First-principles data

IrRh$_{5}$Si$_{4}$ (space group C2/m) was studied in r²SCAN+SOC (remark: doubtful: it includes the strain energy of another functional's geometry), where its ΔH$_{mix}$ relative to Ir$_{3}$Si$_{2}$ (P$\bar{3}$m1) and Rh$_{3}$Si$_{2}$ (P$\bar{3}$m1) equals 5.307 meV atom⁻¹. IrRh$_{2}$Si$_{2}$ (space group C2/m) was studied in AM05 (remark: doubtful: it includes the strain energy of another functional's geometry), where its ΔH$_{mix}$ relative to Ir$_{3}$Si$_{2}$ (P$\bar{3}$m1) and Rh$_{3}$Si$_{2}$ (P$\bar{3}$m1) equals 8.462 meV atom⁻¹.